First-principles data

Q: What does r2SCAN give for an O atom (bonded to 4 In; 3.82 Å from the defect) at an O vacancy holding two H (charge 0; as two H on metals; the missing O was bonded to 1 In, 1 Ga and 1 Zn; nearest metals Zn at 1.9 Å, Ga at 1.9 Å, In at 2.3 Å, Zn at 3.4 Å and Zn at 3.5 Å) in a-In–Ga–Zn–O with cation ratio In:Ga:Zn = 5:1:6 (remark: not checked against measurements; a learned potential made the glass; with the core hole its sign may differ)?
A: The initial-state ΔBE(O 1s) vs. the O mean in the defect-free film is 0.34 eV and the initial-state contribution to the O 1s binding energy shift, referenced to the same atom with no defect present is 0.07 eV.

Q: What does r²SCAN+rVV10 with PBEsol's Born charges and ε∞ give for rutile TiO2 with 1 Al for Ti and 1 interstitial H in 8 formula units (lowest arrangement found, (101) film clamped to the lattice of MoO2, space group P1, the ideal rutile cell's axes, single domain at 0 K and fixed strain) (remark: this method missed its lab check; for one orientation of the dopants; the cell is polar, so this may be a frozen ferroelectric's response; undoped rutile TiO2 comes out much too soft)?
A: The smallest principal static dielectric constant ε_s,min is 34.7, the middle eigenvalue of the static dielectric tensor is 68.1 and the static dielectric constant ε_s (largest principal component) is 112.

Q: What does PBE0-D3(BJ)//ωB97X-D3(BJ) give for the gas-phase dissociative electron attachment e⁻ + OSiMe3 → SiMe3⁻ + O (parent molecule: trimethylsiloxyl radical) (remark: not checked against measurements)?
A: The thermochemical threshold at 0 K is 4.12 eV.

Task: estimate the optB88-vdW//rev-vdW-DF2 result for CH2C(CH2)N on Ni-terminated δ-Ni2Si(100), indexed with b < a < c (remark: the same calculation in rev-vdW-DF2 missed its lab check).
Answer: E_form (ref. CH4(g), NH3(g), H2(g)) 3.08 eV

Q: What does r²SCAN+rVV10 give for atomic H adsorbed on β-Si3N4(10-10) with 4.5 NH2 and 4.5 NH per nm² (areal density of adsorbates: 0.76 nm⁻²) (remark: a self-trapped state could be lower)?
A: The nonlocal vdW term of the adsorption energy is -0.12 eV, the ΔZPE_ads is 0.33 eV and the highest harmonic vibrational frequency of the adsorbate is 2961 cm-1.

Task: estimate the r2SCAN result for interstitial oxygen in amorphous indium zinc oxide (In:Zn = 5:1) (where, in charge state 0, a peroxide bond joins an O with 2.13 and 2.21 Å bonds to In and an O with 2.14, 2.33 and 2.63 Å bonds to In) (remark: a learned potential made the glass; not checked against measurements, and a related check on crystals missed; a single hole may be bound too weakly; one site in one model).
Answer: (0/−) level's depth below the conduction band minimum -0.16 eV, (−/2−) level's depth below the conduction band minimum 0.51 eV, acceptor ionization energy (0/−) 0.85 eV and (−/2−) level relative to the valence band maximum 0.19 eV

Q: What does harmonic transition-state theory on rev-vdW-DF2 give for the surface reaction Rh(CH2CHCH2)_ads → Rh(CH2CHCH)_ads + H_ads on RhAl(110), Al/Rh termination (remark: this method missed its lab check on barriers)?
A: The decadic logarithm of the forward rate coefficient in s⁻¹ at 200 °C is 6.4, the decadic logarithm of the forward rate coefficient in s⁻¹ at 300 °C is 7.5, the decadic logarithm of the forward rate coefficient in s⁻¹ at 400 °C is 8.2 and the lg(k_rev/s⁻¹) at 300 °C, site-normalised, unit coverages is 7.8.

Task: estimate the rev-vdW-DF2 result for atomic O adsorbed on bare β-Mo2N(001) (coverage 0.69 per nm²) (remark: the surface is metastable, as it has a lower form).
Answer: shortest interfacial O-Mo bond, adsorbate O to substrate Mo 2.00 angstrom

Task: estimate the optB88-vdW//rev-vdW-DF2 result for the formation of CH3NCNCH3* and CH2* from CH3NC(CH2)NCH3* on the Si-terminated (111) face of CoSi2 precoated with silicon at 16.1 at./nm² (lateral cell area: 1.12 nm²) (remark: not checked against measurements).
Answer: reaction energy at infinite separation of the adsorbed species 1.11 eV

Task: estimate the B2GP-PLYP-D3(BJ)//ωB97X-D3(BJ) result for the gas-phase electron-impact dissociative ionization Rh(CO)(PH3) + e⁻ → CO⁺ + Rh(PH3) + 2e⁻ (remark: not checked against measurements).
Answer: thermochemical threshold at 0 K 15.89 eV

Q: What does PBEsol on rescaled r²SCAN geometries (VASP) give for carbon replacing indium at the intrinsic stacking fault on the (111) plane in indium antimonide (InSb) [F-43m] (q = +1, with respect to the same defect in the bulk on the polar fault's low-energy side) (remark: not checked against measurements; the reference site may not be converged; uncertain by about 0.005 eV from the potential step across the fault)?
A: The E_seg (hexagonal stacking, 0.5 Å from the fault midplane toward the cation face) is -0.010 eV, the E_site (hexagonal stacking, 3.3 Å from the fault midplane toward the anion face) is 0.049 eV and the site energy ΔE in a cubic stacking environment, 4.3 Å from the centre of the planar defect towards the cation-terminated face is -0.011 eV.

Task: estimate the r²SCAN+rVV10 result for tetrakis(dimethylamido)hafnium adsorbed on a full inhibitor layer of benzenethiol (bound by PhSH + OH* → C6H5S* + H2O; 4.2 per nm²), less one molecule per cell, on a-HfO2 with a surface OH coverage of 6.7 per nm² (slab cell with a surface area of 1.19 nm²) (remark: one patch of a glass that a learned potential made).
Answer: closest approach of the molecule's H to any inhibitor S atom 2.82 angstrom, height of the precursor Hf atom above the topmost heavy atom of the undisturbed layer 1.0 angstrom and total Bader charge of the adsorbed molecule 0.00 e

Task: estimate the transition-state theory on r²SCAN+rVV10 result for the reaction MoO2(acac)2 → C10H13MoO6* + H* (by C-H scission; MoO2(acac)2 = bis(acetylacetonato)dioxomolybdenum) at a full inhibitor layer of (dimethylamino)trimethylsilane (bound by SiMe3(NMe2) → SiC5H14N* + ½ H2; 2.0 per nm²), less one molecule per cell, on clean molybdenum (110) surface (in-plane cell area 1.54 nm², pressure of the gas 10 Pa) (remark: not checked against measurements; with estimated vibrations).
Answer: log10(r_net / s⁻¹) per site at 150 °C, competing reactions neglected 4.2, log10(r_net / s⁻¹) per site at 250 °C, competing reactions neglected 4.1 and log10(r_net / s⁻¹) per site at 350 °C, competing reactions neglected 4.1

Task: estimate the PBEsol result for Ag at the Σ5 symmetric tilt grain boundary on the (210) plane with [001] tilt axis in fcc Rh (areal solute density 1/0.81 nm⁻²) (remark: the same calculation in r2SCAN missed its lab check).
Answer: lowest segregation energy, referenced to a substitutional site in bulk Rh (negative values favour segregation) -0.79 eV

Q: What does PBE0-D3(BJ)//ωB97X-D3(BJ) give for the gas-phase dissociative ionization e⁻ + Ga(hfac) → Ga + hfac⁺ (rearranged) + 2 e⁻ (hfac: hexafluoroacetylacetonato) (remark: not checked against measurements)?
A: The thermochemical threshold at 0 K is 14.60 eV.

Task: estimate the LC-ωPBE-D3(BJ)/SMD//B3LYP-D4 with no outer waters result for the aqueous conversion of [Co(C3H10N2)(H2O)4]²⁺ (octahedral, quartet, ligand bound by 2 amine N) to [Co(C3H10N2)(H2O)3]²⁺ (trigonal bipyramidal, quartet, ligand bound by 2 amine N) (balanced by liquid water; ligand, in any protonation state: 1,3-diaminopropane) (remark: not checked against measurements).
Answer: Gibbs energy change under standard-state conditions at 25 °C 5.7 kJ/mol

Task: estimate the r2SCAN result for an In atom (neighbours O at 2.10, 2.18, 2.18, 2.22, 2.25 and 2.34 Å; nearest metal Zn at 2.98 Å; 3.66 Å from the defect) at interstitial H (charge 0; as H on metal; nearest metals Zn at 1.7 Å, In at 1.9 Å, In at 3.4 Å, In at 3.5 Å and Zn at 3.6 Å) in amorphous In-Ga-Zn oxide (In:Ga:Zn = 3:1:1) (remark: a learned potential made the glass; the structure isn't a minimum in HSE06; this method's Ga and In couplings were 30 to 70% too small in two measured radicals; the isotropic part lacks core polarization; this form is never the stable one in HSE06).
Answer: ¹¹⁵In hyperfine tensor average (A_xx + A_yy + A_zz)/3 -61.3 MHz, ¹¹⁵In hyperfine interaction along the principal axis of weakest coupling -59.5 MHz, principal ¹¹⁵In hyperfine coupling constant of intermediate magnitude -61.5 MHz and strongest principal hyperfine coupling to the indium-115 nucleus -62.8 MHz

Q: What does LAK on r²SCAN geometries give for an O atom (bonded to 2 In and 2 Ga; 2.99 Å from the defect) at an O vacancy (charge 0; the missing O was bonded to 1 In, 1 Ga and 2 Zn; nearest metals Zn at 1.6 Å, Ga at 1.8 Å, Zn at 1.8 Å, In at 2.9 Å and Zn at 3.4 Å) in amorphous In-Ga-Zn oxide (In:Ga:Zn = 2:1:2) (remark: such values missed their lab check; a learned potential made the glass)?
A: The ¹⁷O QCC (C_Q) is -1.14 MHz.

Task: estimate the HSE06 result for Ag4SrSb2 [R-3m] (r2SCAN lattice parameters and atomic positions).
Answer: ⟨v_F⟩ 6.41 ×10⁵ m/s

Task: estimate the rev-vdW-DF2//r²SCAN+rVV10 result for the etch step (*Si)2(*SiF)GeF + HF(g) → (*Si)2GeF2 + *SiHF (HF breaking the Ge-Si dimer bond) on F-terminated Si0.5Ge0.5(100)-(2×1) surface with one F per dimer atom (bonded neighbors of one Ge in the initial state: F (1.74 Å), Si (2.40 Å), Si (2.41 Å), Si (2.46 Å), lateral cell area 1.22 nm²) (remark: r2SCAN+rVV10 missed its lab check on barriers; one random arrangement of the alloy).
Answer: activation energy from the adsorbed state 1.40 eV, E_TS relative to the separated reactants 1.05 eV and reverse activation energy 1.73 eV

Task: estimate the r²SCAN+rVV10 with HSE06 band edges + a hydrogenic model with r²SCAN's band mass result for B on Te's site in ZnTe [F-43m] (in the growth that favours it most, with chemical potentials relative to the elements of 0 eV for B and -1.07 eV for Te) (remark: not checked against measurements).
Answer: defect formation energy at the valence band maximum (q = 0) 4.74 eV

Task: estimate the rev-vdW-DF2//r²SCAN+rVV10 result for the reaction B(CH3)3(g) → B(CH3)2* + CH3* (dissociative adsorption; B(CH3)2 goes to the C atom and CH3 to the Si atom) at two bonded surface atoms (bare Si and bare C) on 4H-polytype SiC(11-20) otherwise covered by H (lateral cell area of 1.07 nm²) (remark: r2SCAN+rVV10 missed its lab check on barriers).
Answer: activation energy from the adsorbed state 0.30 eV, TS energy vs. separated reactants -0.14 eV, reverse activation energy 1.77 eV and overall activation energy, largest rise from any state to a later one 0.30 eV

Q: What does LAK on r²SCAN geometries give for a Zn atom (bonded to 3 O and 1 H; to 4 O without the defect; 1.67 Å from the defect) at an O vacancy holding one H (charge -1; as H on metal; the missing O was bonded to 1 Ga and 2 Zn; nearest metals Zn at 1.6 Å, Zn at 1.7 Å, Zn at 2.1 Å, Zn at 2.2 Å and Zn at 3.3 Å) in a-In–Ga–Zn–O with cation ratio In:Ga:Zn = 1:1:4 (remark: such values missed their lab check; a learned potential made the glass; it may ionize in a larger cell; metals trap two of the electrons, and in HSE06 such forms are almost never as stable as charge +1; includes a lasting rearrangement of the glass)?
A: The ⁶⁷Zn NMR quadrupolar coupling parameter C_Q is 42.7 MHz.

Task: estimate the HSE06 on r²SCAN geometries result for an O atom (neighbours Ga at 1.83 Å (which has 3 O), Zn at 2.00 Å (4 O), Zn at 2.07 Å (4 O), Ga at 2.13 Å (5 O); 2.98 Å from the defect) at an O vacancy (charge +1; the missing O was bonded to 2 Ga and 1 Zn; nearest metals Ga at 1.7 Å, Ga at 1.7 Å, Zn at 2.2 Å, Zn at 2.7 Å and Zn at 3.6 Å) in amorphous Ga-Zn oxide (Ga:Zn = 1:2) (remark: a learned potential made the glass; this form is never the stable one in HSE06).
Answer: s contribution to the local spin moment in the PAW sphere 0.004 electrons and α minus β p-electron population in the atom's PAW sphere 0.070 electrons

Task: estimate the r2SCAN result for oxygen vacancy with incorporated nitrogen near the interface between amorphous Al2O3 and the amorphous In3GaZn2O8 beneath it (distance from interface 1 into the amorphous In3GaZn2O8: 2.6 Å) (remark: one site in one model; not checked against measurements).
Answer: energy required to remove the N atom to a free neutral atom at fixed defect charge +1 2.63 eV and energy required to remove the N atom to a free neutral atom at fixed defect charge 0 3.75 eV

Task: estimate the HSE06 result for O vacancy in the vicinity of the a-InGaZn4O7/a-Al2O3 interface (3.8 Å deep in the a-InGaZn4O7 layer measured from interface 2, bonded to 1 Ga, 1 In and 1 Zn) (remark: one site in one model; the defect moves or rebonds away from this site).
Answer: net spin polarization N↑ − N↓ in charge state +2 0.00 Bohr magnetons and d_min(Zn-In) across the vacancy, q = +2 4.20 angstrom

Task: estimate the HSE06 result for the Ni interstitial in rhombohedral aluminium fluoride (remark: a lower state may be missing; a further charge may be stable; this method missed its lab check).
Answer: highest thermodynamically stable charge state 2 e and lowest value of q among the stable charge states -2 e

Task: estimate the r²SCAN-D4//ωB97X-D3(BJ) result for the gas-phase dissociative ionization e⁻ + Sn(tBu)(NMe2) → Sn(tBu) + NMe2⁺ + 2 e⁻ (remark: not checked against measurements; a ground state's spin is unsure; the ion is taken intact, though it has a lower isomer).
Answer: thermochemical threshold at 0 K 11.11 eV

Task: estimate the ωB97M-V//ωB97X-D3(BJ) result for IrCl3(OH)⁺ → Cl⁺ + IrCl2(OH) in the gas phase (remark: not checked against measurements; a ground state's spin is unsure).
Answer: dissociation energy D_0 5.83 eV

Task: estimate the PBEsol result for Pca2₁ Hf0.25Zr0.75O2 with 3.12% Ge on the cation sites (unstressed, disorder represented by a single Zr24Hf7GeO64 quasirandom cell) (remark: not checked against measurements).
Answer: orientationally averaged ε_∞ 5.41

Q: What does scalar-relativistic r²SCAN give for an isolated pair of neutral Li and Au atoms (lowest electronic state found, relative to the separate atoms) (remark: not checked against measurements)?
A: The E_int at R = 1.5 Å is 1.387 eV, the E_int at R = 1.6 Å is -0.200 eV and the E_int at R = 1.8 Å is -2.026 eV.

Q: What does PBE0-D3(BJ)//ωB97X-D3(BJ) give for the gas-phase dissociation i-Si4H10 → Si(SiH3)3 + H (remark: not checked against measurements)?
A: The bond dissociation energy at 0 K is 3.39 eV.